crystal  space group  method  result
Cu1 Pd2 Zr1  I4/mmm  r²SCAN  volume 15.5 Å³/atom
Sr7Ti6Ir2VO24  P1  HSE06  formation energy -2.83 eV/atom